{"compound": "F-terminated m-ZrO2(-111) (18.0 F nm⁻²)", "system": "top Zr atom (originally bonded to 6 F; already out on the surface, 6.4 Å from its lattice site) carrying 3 H (the surface has 3 F fewer), in a rebuilt form of the surface, 1.33 nm² cell", "method": "r2SCAN+rVV10", "remark": "includes a rearrangement of the surface; the surface has many rebuilt forms, and lower ones may exist; the surface is metastable, as it has a lower form", "Bader charge of the Zr atom [e]": 2.64, "sum of the Bader charges of the ligands [e]": -1.73, "outward displacement of the Zr atom [Å]": -2.89, "shortest bond length between the Zr atom and the surface [Å]": 2.01, "no. of Zr-surface bonds left": 4}